- Ge3Si4 (I-4m2), neutral Ge vacancy (site 4 of 4), 28-atom cell: GFN1-xTB (tight binding) calculated gap between the highest occupied and lowest unoccupied levels 0.021 eV
- TaTe4 (C2/c), Ni substituting for Ta, 1 in 6: DFT-r2SCAN calculated gap between the highest occupied and lowest unoccupied levels 0.000 eV
- CGeSi$_{10}$ (P3m1, No. 156), $\mathrm{As_{Si}}$ center (site 2 of 10), 1-in-40 replacement: DFT (LDA) calculated gap between the highest occupied and lowest unoccupied levels 0.000 eV
- CoH$_{5}$Mg$_{2}$ (P4/nmm, No. 129), neutral $\mathrm{Mg_{Co}}$ center, 32-atom supercell: DFT-HSE06 (remark: doubtful: the moment doesn't fit the electron count, so bands are partly filled on this k-mesh) calculated gap between the highest occupied and lowest unoccupied levels 0.000 eV, total magnetic moment per cell 0.750 Bohr magnetons, largest local magnetic moment (spin contribution) 0.180 Bohr magnetons
- BiScSe$_{4}$Tl$_{2}$ (P2/m, No. 10), neutral $\mathrm{Bi_{Tl}}$ center (site 1 of 2), 32-atom supercell: DFT-HSE06 calculated gap between the highest occupied and lowest unoccupied levels 0.362 eV, total magnetic moment per cell 0.000 Bohr magnetons, largest local magnetic moment (spin contribution) 0.000 Bohr magnetons
- CaSiSr (F$\bar{4}$3m, No. 216), neutral $\mathrm{V_{Si}}$ center, 24-atom supercell: SOGGA calculated gap between the highest occupied and lowest unoccupied levels 0.000 eV
- BeCu$_{2}$SiTe$_{4}$ (I$\bar{4}$2m, No. 121): DFT-PBEsol calculated gap between the highest occupied and lowest unoccupied levels 0.040 eV
- Pt$_{2}$Si$_{2}$U (Fmmm, No. 69), $\mathrm{Nb_{U}}$ center, 1-in-6 replacement: DFT-HSE06 (remark: doubtful: the moment doesn't fit the electron count, so bands are partly filled on this k-mesh) calculated gap between the highest occupied and lowest unoccupied levels 0.000 eV, total magnetic moment per cell 1.222 Bohr magnetons, largest local magnetic moment (spin contribution) 2.284 Bohr magnetons
- wolframite-type MoNiO$_{4}$, $\mathrm{Se_{Ni}}$ center, 1-in-4 replacement: DFT-PBEsol (remark: not the ground state) calculated gap between the highest occupied and lowest unoccupied levels 0.000 eV
- NbO$_{4}$V (Pmma, No. 51), $\mathrm{Ta_{Nb}}$ center, 1-in-4 replacement: PBE0 calculated gap between the highest occupied and lowest unoccupied levels 2.391 eV, total magnetic moment per cell 8 Bohr magnetons, largest local magnetic moment (spin contribution) 1.528 Bohr magnetons
- FeAl3 (P42/mnm), Ru substituting for Fe, 1 in 8: MS2 calculated gap between the highest occupied and lowest unoccupied levels 0.177 eV
- PtCuPS2 (Cmc21), neutral Cu-on-Pt antisite, 30-atom cell: optPBE-vdW calculated gap between the highest occupied and lowest unoccupied levels 0.000 eV
- RuSeTe (P2$_{1}$/c, No. 14), $\mathrm{Bi_{Te}}$ center, 1-in-8 replacement: DFT-PBEsol calculated gap between the highest occupied and lowest unoccupied levels 0.000 eV
- NbTe$_{4}$ (C2/c, No. 15), $\mathrm{Pd_{Nb}}$ center, 1-in-6 replacement: DFT (LDA) calculated gap between the highest occupied and lowest unoccupied levels 0.000 eV
- Al$_{2}$BInP$_{4}$ (Amm2, No. 38), $\mathrm{Ge_{B}}$ center, 1-in-4 replacement: DFT (LDA) calculated gap between the highest occupied and lowest unoccupied levels 0.000 eV
- CuTi2O5 (C2/c), neutral Cu vacancy, 32-atom cell: HISS calculated gap between the highest occupied and lowest unoccupied levels 0.765 eV, total magnetic moment per cell 1 Bohr magnetons, largest local magnetic moment (spin contribution) 0.984 Bohr magnetons
- YMnAlS4 (Imma), Sn substituting for Al, 1 in 4: DFT-HSE06 (remark: not the ground state; doubtful: the moment doesn't fit the electron count, so bands are partly filled on this k-mesh) calculated gap between the highest occupied and lowest unoccupied levels 0.000 eV, total magnetic moment per cell 19.5 Bohr magnetons, largest local magnetic moment (spin contribution) 4.496 Bohr magnetons
- AlIrLiNb (F$\bar{4}$3m, No. 216): optB88-vdW calculated gap between the highest occupied and lowest unoccupied levels 0.000 eV
- Ga$_{4}$Sb$_{2}$SnTe (I$\bar{4}$2m, No. 121), $\mathrm{Hg_{Ga}}$ center, 1-in-16 replacement: DFT-r2SCAN calculated gap between the highest occupied and lowest unoccupied levels 0.000 eV
- TiPt2S5Se (P3m1), In substituting for Pt (site 2 of 2), 25% In: optB88-vdW calculated gap between the highest occupied and lowest unoccupied levels 0.000 eV
- ordered Cd$_{0.25}$Zn$_{0.75}$Te (P$\bar{4}$m2, No. 115), neutral $\mathrm{V_{Cd}}$ center, 32-atom supercell: DFT-HSE06 calculated gap between the highest occupied and lowest unoccupied levels 0.000 eV
- Cs2BaCd2Se4 (C2/m), Cl substituting for Se (3-fold site), 1 in 12: DSH calculated gap between the highest occupied and lowest unoccupied levels 1.211 eV, total magnetic moment per cell 1 Bohr magnetons, largest local magnetic moment (spin contribution) 0.136 Bohr magnetons
- In2PBi (I-42d): sX-LDA (remark: doubtful: the k-points may have missed a band edge, or a crossing of bands) calculated gap between the highest occupied and lowest unoccupied levels 0.060 eV
- CaF$_{6}$Mn (P312, No. 149), neutral $\mathrm{Mn_{i}}$ center, 24-atom supercell: DFT-HSE06 calculated gap between the highest occupied and lowest unoccupied levels 0.000 eV, total magnetic moment per cell 16 Bohr magnetons, largest local magnetic moment (spin contribution) 4.332 Bohr magnetons